DFT results

formula  system  theory  remark  W 4f7/2 BE (vs. E$_{F}$, one-point calibration to experiment) [eV]  W 4f7/2 BE shift from the substrate signal [eV]
pristine tungsten (110) substrate  surface W atom (bonded to 10 W, and to F and C of the adsorbate; 0.1 Å above the adsorbate-free surface's top heavy atom) beside reacted CF2 (split into CF (on W) and F (on W)), surface coverage 0.88 nm⁻²  RPBE ΔSCF on r²SCAN+rVV10 geometries  its lab check passed, but had no case like this; other products may be lower  31.49  0.10